wurtzite AlN (space group P63mc), Au on Al's site, charge -1, spin 1/2, about C3v symmetry, nucleus: Au with 4 N at 2.15 to 2.20 Å, part of the defect and with the most spin by HSE06 hybrid DFT (remark: transition-metal guests' couplings missed their lab check; the orbital term is left out, and may be large) -> smallest-magnitude principal value of the ¹⁹⁷Au hyperfine tensor -57.6 MHz, intermediate-magnitude principal value of the ¹⁹⁷Au hyperfine tensor -135 MHz, largest-magnitude ¹⁹⁷Au hyperfine A-tensor eigenvalue -135 MHz, ¹⁹⁷Au isotropic hyperfine constant, core-polarization contribution -59.1 MHz